With DFT-r2SCAN, we obtain for Ba2CaTeO6 (Fm-3m, cubic) a highest polar longitudinal frequency of 731 cm-1.